compound; symmetry; case; method; remark; result
diamond cubic Si; Fd-3m; Au_Si–Li_i pair, charge 0, spin 1, about C3v symmetry, nucleus: Si with 4 Si at 2.36 Å, 5.95 Å from the atom with the most spin, mean of 6 alike; HSE06; the ground state is unsure; "net unpaired spin inside the atomic Voronoi polyhedron 0.032 electrons; s-projected spin magnetization within the atom's PAW sphere 0.003 electrons; p contribution to the site's PAW-sphere spin magnetisation 0.013 electrons; d-projected spin magnetization within the atom's PAW sphere 0.001 electrons"
monoclinic HfO2; P21/c; Ca on Hf's site next to Ta on Hf's site, charge 0, spin 1/2, about C1 symmetry, nucleus: Hf with 7 O at 2.04 to 2.26 Å, 3.98 Å from the atom with the most spin; HSE06; this charge is never the stable one; "net unpaired spin inside the atomic Voronoi polyhedron 0.006 electrons; p contribution to the site's PAW-sphere spin magnetisation 0.002 electrons; d-projected spin magnetization within the atom's PAW sphere 0.003 electrons"
zinc-blende SiGe; -; Ta_Si, an ordered alloy, charge 0, spin 1/2, about D2d symmetry, nucleus: Ge with 3 Si at 2.39 to 2.40 Å and 1 Ta at 2.53 Å, 2.53 Å from the atom with the most spin, mean of 4 alike; PBEsol on HSE06 geometries; -; net unpaired spin inside the atomic Voronoi polyhedron 0.023 electrons
cubic Y2O3; -; Al_Y–N_O pair, charge +2, spin 1/2, on the Y site with 6 O at a mean 2.28 Å, about C1 symmetry, nucleus: Y with 6 O at 2.19 to 2.44 Å, 3.35 Å from the atom with the most spin; HSE06; -; "net unpaired spin inside the atomic Voronoi polyhedron 0.006 electrons; s-projected spin magnetization within the atom's PAW sphere 0.001 electrons; p contribution to the site's PAW-sphere spin magnetisation 0.004 electrons; d-projected spin magnetization within the atom's PAW sphere 0.005 electrons; Nf↑ − Nf↓ in the atom's PAW sphere 0.001 electrons"
monoclinic ZrO2; -; Cl_O–Hf_Zr pair, charge 0, spin 1/2, on the O site with 3 Zr at a mean 2.09 Å, about C1 symmetry, nucleus: Zr with 7 O at 2.03 to 2.32 Å, 4.02 Å from the atom with the most spin; r2SCAN on HSE06 geometries; -; net unpaired spin inside the atomic Voronoi polyhedron 0.030 electrons
3C-SiC; -; B_C–P_Si pair, 3C polytype, charge +1, spin 1/2, about Cs symmetry, nucleus: C with 4 Si at 1.88 to 1.89 Å, 3.08 Å from the atom with the most spin, mean of 2 alike; r2SCAN on HSE06 geometries; probably depends on the cell's size; net unpaired spin inside the atomic Voronoi polyhedron 0.023 electrons
tetragonal HfSiO4; I41/amd; B_Si–H_i pair, charge +1, spin 1/2, about C1 symmetry, nucleus: Hf with 8 O at 2.05 to 2.33 Å, 2.33 Å from the atom with the most spin; HSE06; -; "net unpaired spin inside the atomic Voronoi polyhedron -0.007 electrons; p contribution to the site's PAW-sphere spin magnetisation -0.001 electrons; d-projected spin magnetization within the atom's PAW sphere -0.006 electrons"
ZrHfO4; Pc; Y_Zr–H_i pair, polar orthorhombic phase, Hf and Zr in alternate (001) planes, charge +1, spin 1/2, about C1 symmetry, nucleus: Y with 8 O at 2.14 to 3.02 Å and 1 H at 2.74 Å, part of the defect, 2.4 Å from the atom with the most spin; DD-PBE0 on HSE06 geometries; a lower, rearranged state exists; net unpaired spin inside the atomic Voronoi polyhedron -0.001 electrons
alpha-quartz SiO2; P3221; interstitial Ir, charge 0, spin 1/2, about C1 symmetry, nucleus: Si with 4 O at 1.64 to 2.03 Å and 1 Ir at 2.25 Å, 2.25 Å from the atom with the most spin; HSE06; -; "net unpaired spin inside the atomic Voronoi polyhedron -0.016 electrons; s-projected spin magnetization within the atom's PAW sphere -0.004 electrons; p contribution to the site's PAW-sphere spin magnetisation -0.006 electrons; d-projected spin magnetization within the atom's PAW sphere -0.002 electrons"
β-Si3N4; P63/m; Nb on Si's site, charge 0, spin 1/2, about Cs symmetry, nucleus: Si with 4 N at 1.69 to 1.74 Å, 3.03 Å from the atom with the most spin, mean of 2 alike; DD-PBE0 on HSE06 geometries; -; net unpaired spin inside the atomic Voronoi polyhedron 0.009 electrons
ZB GaAs; -; W_Ga, charge +1, spin 1, about Td symmetry, nucleus: Ga with 4 As at 2.45 to 2.46 Å, 8.01 Å from the atom with the most spin, mean of 12 alike; HSE06; -; net unpaired spin inside the atomic Voronoi polyhedron 0.001 electrons
diamond-cubic Ge; Fd-3m; Sb on Ge's site next to a vacancy of Ge, at the measured lattice, charge 0, spin 1/2, about Cs symmetry, nucleus: Ge with 3 Ge at 2.47 to 2.57 Å, 3.64 Å from the atom with the most spin, mean of 2 alike; PBEsol on HSE06 geometries; another electronic state than HSE06's; net unpaired spin inside the atomic Voronoi polyhedron 0.028 electrons
rutile (TiO2); -; Os_Ti, charge 0, spin 1, about D2h symmetry, nucleus: Ti with 6 O at 1.92 to 1.97 Å, 3.59 Å from the atom with the most spin, mean of 4 alike; HSE06; -; "net unpaired spin inside the atomic Voronoi polyhedron 0.003 electrons; d-projected spin magnetization within the atom's PAW sphere 0.003 electrons"
zinc-blende GaP; F-43m; Zn on Ga's site next to a vacancy of P, charge +1, spin 1/2, about C3v symmetry, nucleus: P with 4 Ga at 2.36 Å, 5.8 Å from the atom with the most spin, mean of 3 alike; DD-PBE0 on HSE06 geometries; this charge is never the stable one; net unpaired spin inside the atomic Voronoi polyhedron 0.008 electrons